An In atom (with a share of the trapped electrons; neighbours O at 2.13, 2.19, 2.19 and 2.22 Å; nearest metal In at 3.01 Å; 1.68 Å from the defect) at an O vacancy (charge 0; the missing O was bonded to 3 In; nearest metals In at 1.7 Å, In at 1.9 Å, In at 2.0 Å, In at 3.6 Å and Zn at 3.7 Å) in a-In–Ga–Zn–O with cation ratio In:Ga:Zn = 3:1:1 was studied in LAK on r2SCAN geometries (remark: such values missed their lab check, which had only other elements; a learned potential made the glass), where its quadrupole coupling C_Q of ¹¹⁵In equals -162 MHz and its field-gradient asymmetry η equals 0.18.

SiH<sub>3</sub>Cl* → SiH<sub>2</sub>Cl* + H* on Si/Ti-terminated Ti<sub>5</sub>Si<sub>3</sub>(0001) was studied in optB88-vdW//rev-vdW-DF2 (remark: the same calculation in rev-vdW-DF2 missed its lab check; the saddle has no imaginary mode on a rigid slab; the program warned about an electronic state; the barrier may be too low, as DFT didn't follow the whole path; it probably has a faster way to split), where its energy of the transition state relative to the gas-phase reactant equals -2.19 eV.

The reaction WF4* → WF3* + F* (further dissociation; following WF6 → WF5* + F* and then WF5* → WF4* + F*; the grafted W is bonded to five Co of the surface) on bare Co(0001) facet (cell cross-section 0.84 nm² parallel to the surface) was studied in r2SCAN+rVV10, where its W-F distance at the transition state (a bond that the reaction breaks) equals 2.81 Å and its lower bound on the transition state's imaginary frequency equals 39 cm-1.

Within LAK on r2SCAN geometries, an O atom (bonded to 1 In and 2 Ga; 2.98 Å from the defect) at an O vacancy (charge 0; the missing O was bonded to 2 In and 2 Ga; nearest metals In at 1.9 Å, Ga at 1.9 Å, Ga at 2.4 Å, In at 2.4 Å and In at 3.6 Å) in amorphous In-Ga-Zn oxide (In:Ga:Zn = 2:3:1) (remark: such values missed their lab check; a learned potential made the glass) is found to have a quadrupole coupling C_Q of ¹⁷O of 5.18 MHz.

Within PBEsol on rescaled r2SCAN geometries, a substrate-free layer, 0.93 nm thick, parallel to the (0001) plane of Ti [P6<sub>3</sub>/mmc] (4-atomic-layer-thick film) (remark: not checked against measurements; the relaxation wasn't fully converged) is found to have an excess energy over the bulk crystal (0 K) of 0.493 eV/atom and an excess energy per nominal surface area (0 K) of 2.17 J/m².

Re<sub>Ga</sub> in gallium nitride GaN (charge +2, spin 1, about C3v symmetry, nucleus: N with 1 Re at 1.94 Å and 3 Ga at 2.03 Å, 1.94 Å from the atom with the most spin) was studied in HSE06, where its principal ¹⁴N hyperfine value (smallest in size) equals 0.51 MHz, its principal ¹⁴N hyperfine value (middle in size) equals 0.51 MHz, its principal ¹⁴N hyperfine value (largest in size) equals -4.69 MHz and its core-polarization part of the isotropic ¹⁴N hyperfine coupling equals -1.97 MHz.

An O atom (bonded to 2 Ga and 1 Zn; 2.02 Å from the defect) at an O vacancy (charge 0; the missing O was bonded to 1 In, 1 Ga and 1 Zn; nearest metals Ga at 1.5 Å, In at 1.8 Å, Zn at 2.5 Å, Ga at 3.3 Å and Ga at 3.5 Å) in a-In–Ga–Zn–O with cation ratio In:Ga:Zn = 1:4:1 was studied in LAK on r2SCAN geometries (remark: such values missed their lab check; a learned potential made the glass), where its quadrupole coupling C_Q of ¹⁷O equals 5.30 MHz.

Within LAK on r2SCAN geometries, an O atom (bonded to 4 In and 1 Zn; to 3 In and 1 Zn without the defect; 3.40 Å from the defect) at an O vacancy holding one H (charge -1; as H on metal; the missing O was bonded to 3 In and 1 Zn; nearest metals In at 1.8 Å, In at 2.3 Å, Zn at 2.7 Å, In at 3.7 Å and In at 3.8 Å) in amorphous In-Zn-O with In:Zn = 2:1 (remark: such values missed their lab check; a learned potential made the glass; it may ionize in a larger cell; metals trap two of the electrons, and in HSE06 such forms are almost never as stable as charge +1) is found to have a quadrupole coupling C_Q of ¹⁷O of -1.35 MHz.